First-principles data

At the r2SCAN level, La₂Au₂Ga (space group P4/mbm) shows an Au NQCC (absolute value) of 337 MHz and a max. NQR freq. (Au) of 169 MHz.
At the r2SCAN level, La₃IrPt₂Sn₃ (space group P6̄2m) shows an Ir NQCC (absolute value) of 74.4 MHz, a max. NQR freq. (Ir) of 37.2 MHz, an EFG tensor eigenvalue Vzz for Pt of 48.0 ×10²¹ V/m² and a quadrupole asymmetry parameter for platinum of 0.00.
At the r2SCAN level, CaAuZn₂Sn (space group I4mm) shows an Au NQCC (absolute value) of 108 MHz and a max. NQR freq. (Au) of 53.9 MHz.
According to r2SCAN, MnIr₂Al₈ (space group Immm) has an Ir NQCC (absolute value) of 260 MHz and a max. NQR freq. (Ir) of 138 MHz.
According to r2SCAN, La₂Cu₃AuAl₄ (space group P4̄m2) has an Au NQCC (absolute value) of 161 MHz and a max. NQR freq. (Au) of 80.4 MHz.
According to r2SCAN, TiTaPt₂ (space group P4/mmm) has a Ta NQCC (absolute value) of 384 MHz, a max. NQR freq. (Ta) of 82.4 MHz, an EFG tensor eigenvalue Vzz for Pt of -13.8 ×10²¹ V/m² and a quadrupole asymmetry parameter for platinum of 0.00.
At the r²SCAN+rVV10 level, Cs₂HgGeTe₄ (space group I4̄2m) shows a Hg NQCC (absolute value) of 89.6 MHz and a max. NQR freq. (Hg) of 44.8 MHz.
According to r2SCAN, CsPaIrO₆ (space group Imma) has an Ir NQCC (absolute value) of 235 MHz and a max. NQR freq. (Ir) of 118 MHz.
According to r²SCAN+rVV10, LiHgPaCl₆ (space group P3̄1c) has a Hg NQCC (absolute value) of 19.1 MHz and a max. NQR freq. (Hg) of 9.54 MHz.
At the r²SCAN+rVV10 level, RbEuHgSe₃ (space group Cmcm) shows a Hg NQCC (absolute value) of 173 MHz and a max. NQR freq. (Hg) of 87.9 MHz.
At the r2SCAN level, Cu4Au4Ge (space group I4/mmm) shows an Au NQCC (absolute value) of 74.8 MHz, a max. NQR freq. (Au) of 37.4 MHz, an EFG tensor eigenvalue Vzz for Ge of 0.11 ×10²¹ V/m², a Ge NQCC (absolute value) of 0.506 MHz and a max. NQR freq. (Ge) of 0.084 MHz.
At the r2SCAN level, Ba₂Pt₃AuSn₄ (space group P4̄m2) shows an Au NQCC (absolute value) of 74.1 MHz and a max. NQR freq. (Au) of 37.0 MHz.
At the r2SCAN level, Cs₂Au₂Tl (space group C2/c) shows an Au NQCC (absolute value) of 251 MHz and a max. NQR freq. (Au) of 129 MHz.
According to r2SCAN, La4InGe (space group C2/c) has a Ge NQCC (absolute value) of 59.9 MHz and a max. NQR freq. (Ge) of 9.97 MHz.
According to r2SCAN, LaAu₂Al (space group Pnma) has an Au NQCC (absolute value) of 260 MHz and a max. NQR freq. (Au) of 141 MHz.
According to r2SCAN, La₂Pd₄AuP₃ (space group P4̄m2) has an Au NQCC (absolute value) of 169 MHz and a max. NQR freq. (Au) of 84.4 MHz.